Simulation summary

compound	system	functional	remark	result
cubic BN (F-43m) with S at 6.25% of the N positions and a dopant density of 5.3 × 10²¹ /cm³	neutral dopants in a periodic supercell, undoped r2SCAN lattice parameters, without SOC	r2SCAN	the same calculation in HSE06 missed its lab check	calculated Δ(E$_{C}$ − E$_{V}$) of the pristine host with the same density n of jellium-compensated electrons -0.047 eV; electron effective mass from the plasma frequency (undoped host in jellium, same n) 0.478 m₀; unscreened free-carrier plasma energy of the undoped crystal with as many electrons and a uniform neutralising background 3.91 eV
crystalline Si$_{3}$Ge (P-4m2) with 7.5×10²⁰ cm⁻³ of Be impurities at 2.08% Si-site occupancy	ordered (non-random) alloy, ordered array of neutral dopants, site adjacent to 2 Si and 2 Ge atoms, undoped-host r2SCAN cell, site point group C2v, SOC off	r2SCAN	the same calculation in HSE06 missed its lab check; another form is close in energy, and other methods may prefer it	calculated bandgap shift of the undoped host with the same number of holes and a uniform compensating background 0.031 eV; optical effective mass m*$_{opt}$ of the dopant-free host with as many holes and a uniform neutralizing background 0.376 m₀; ħω_p (unscreened, undoped host with jellium background, equal hole density) 2.35 eV
cubic SrTiO3 (Pm-3m) with Ce on 6.25% of the Sr sites (1.0×10²¹ cm⁻³)	periodic array of neutral dopants, at the undoped r2SCAN lattice, no spin-orbit coupling	TASK on r2SCAN geometries	the same calculation in HSE06 missed its lab check; forms that distort the whole host were lower	calculated Δ(E$_{C}$ − E$_{V}$) of the pristine host with the same density n of jellium-compensated electrons 0.101 eV; electron effective mass from the plasma frequency (undoped host in jellium, same n) 0.763 m₀; unscreened free-carrier plasma energy of the undoped crystal with as many electrons and a uniform neutralising background 1.38 eV
MgZnO$_{2}$ (Pmc2₁) with 3.12% Ga on the Mg site, 6.6×10²⁰ Ga atoms/cm³	ordered alloy, neutral dopants in a periodic supercell, undoped r2SCAN lattice parameters, without SOC	TASK on r2SCAN geometries	the same calculation in HSE06 missed its lab check	calculated Δ(E$_{C}$ − E$_{V}$) of the pristine host with the same density n of jellium-compensated electrons -0.048 eV; absorption-edge upshift ΔE (undoped host + jellium, same electron concentration n) 0.652 eV; electron effective mass from the plasma frequency (undoped host in jellium, same n) 0.456 m₀; unscreened free-carrier plasma energy of the undoped crystal with as many electrons and a uniform neutralising background 1.41 eV
wurtzite CdS, space group P6₃mc (No. 186), doped with I at 1.39% of the S sites (2.8×10^20 cm^-3)	without spin-orbit coupling, r2SCAN+rVV10 cell size and shape kept as before doping, periodically spaced neutral dopants	LAK on r2SCAN geometries	the same calculation in HSE06 missed its lab check	calculated Δ(E$_{C}$ − E$_{V}$) of the pristine host with the same density n of jellium-compensated electrons 0.000 eV; absorption-edge upshift ΔE (undoped host + jellium, same electron concentration n) 0.715 eV; electron effective mass from the plasma frequency (undoped host in jellium, same n) 0.317 m₀; unscreened free-carrier plasma energy of the undoped crystal with as many electrons and a uniform neutralising background 1.10 eV
MgZnO$_{2}$ (Pmc21) with 12.5% of the Mg sites occupied by Si (2.6×10²¹ cm⁻³)	ordered alloy, neutral dopants in a periodic supercell, undoped r2SCAN lattice parameters, without SOC	TASK on r2SCAN geometries	the same calculation in HSE06 missed its lab check	calculated Δ(E$_{C}$ − E$_{V}$) of the pristine host with the same density n of jellium-compensated electrons -0.345 eV; absorption-edge upshift ΔE (undoped host + jellium, same electron concentration n) 1.880 eV; electron effective mass from the plasma frequency (undoped host in jellium, same n) 0.714 m₀; unscreened free-carrier plasma energy of the undoped crystal with as many electrons and a uniform neutralising background 3.20 eV